DFT results

Crystal	Space group	Theory	Result
Co2Ni	P-3m1, #164	DFT-PBEsol	minority-spin electron-phonon coupling constant λ 0.42; spin-resolved λtr for the minority channel 0.47
La3SnO	Pm-3m, #221	PBEsol + spin-orbit coupling	λ 0.62; percentage of the electron-phonon coupling constant λ from the three lowest branches 27 %; critical temperature for superconductivity 2.2 K; anisotropic Tc 2.3 K; superconducting transition temperature from the McMillan formula 2.4 K; Allen-Dynes superconducting critical temperature 2.5 K
Sr2ZnSn3	P6_3/mmc, #194	PBEsol + spin-orbit coupling	λ 0.17; percentage of the electron-phonon coupling constant λ from the three lowest branches 28 %; critical temperature for superconductivity 0.00 K; anisotropic Tc 0.00 K; Sommerfeld constant γ including the electron-phonon factor (1 + λ) 2.3 mJ/(K² mol of formula units); spin-summed density of states at the Fermi energy 0.14 per eV per atom
keithconnite (Pd20Te7)	-	DFT-PBEsol	λ 0.52; percentage of the electron-phonon coupling constant λ from the three lowest branches 21 %; critical temperature for superconductivity 0.63 K; anisotropic Tc 0.67 K; superconducting transition temperature from the McMillan formula 0.76 K; Allen-Dynes superconducting critical temperature 0.78 K
BaMg2Au2	I4/mmm	PBEsol + spin-orbit coupling	λ 0.31; percentage of the electron-phonon coupling constant λ from the three lowest branches 40 %; critical temperature for superconductivity 0.00 K; anisotropic Tc 0.00 K; Sommerfeld constant γ including the electron-phonon factor (1 + λ) 7.6 mJ/(K² mol of formula units); spin-summed density of states at the Fermi energy 0.49 per eV per atom
Nd3Pt2	R-3, #148	DFT-r2SCAN	λ 0.80; percentage of the electron-phonon coupling constant λ from the three lowest branches 23 %; superconducting Tc without 4f moments 2.9 K; anisotropic superconducting Tc neglecting 4f magnetic moments 2.9 K; McMillan superconducting critical temperature in the absence of 4f moments 3.1 K; Tc (Allen-Dynes, no 4f moments) 3.2 K
MgNb3S6	P6_322, #182	DFT-r2SCAN	λ 0.44; percentage of the electron-phonon coupling constant λ from the three lowest branches 2 %; critical temperature for superconductivity 0.86 K; anisotropic Tc 1.0 K; superconducting transition temperature from the McMillan formula 0.97 K; Allen-Dynes superconducting critical temperature 0.99 K
cubic Laves phase ThMg2	-	PBEsol + spin-orbit coupling	λ 0.48; percentage of the electron-phonon coupling constant λ from the three lowest branches 48 %; critical temperature for superconductivity 0.47 K; anisotropic Tc 0.48 K; superconducting transition temperature from the McMillan formula 0.52 K; Allen-Dynes superconducting critical temperature 0.54 K
BaAuGe3	I4mm, #107	DFT-r2SCAN	λ 0.40; percentage of the electron-phonon coupling constant λ from the three lowest branches 22 %; critical temperature for superconductivity 0.25 K; anisotropic Tc 0.28 K; superconducting transition temperature from the McMillan formula 0.30 K; Allen-Dynes superconducting critical temperature 0.30 K
Sc6Te2S	C2/m, #12	DFT-r2SCAN	λ 0.37; percentage of the electron-phonon coupling constant λ from the three lowest branches 22 %; critical temperature for superconductivity 0.16 K; anisotropic Tc 0.31 K; superconducting transition temperature from the McMillan formula 0.19 K; Allen-Dynes superconducting critical temperature 0.20 K
LiTbCu2P2	P-3m1, #164	DFT-r2SCAN	λ 0.12; percentage of the electron-phonon coupling constant λ from the three lowest branches 27 %; superconducting Tc without 4f moments 0.00 K; anisotropic superconducting Tc neglecting 4f magnetic moments 0.00 K; Sommerfeld constant γ including the electron-phonon factor (1 + λ) 0.87 mJ/(K² mol of formula units); spin-summed density of states at the Fermi energy 0.05 per eV per atom
Co3Ga2Ge	Cmmm, #65	DFT-PBEsol	minority-spin electron-phonon coupling constant λ 0.13; spin-resolved λtr for the minority channel 0.16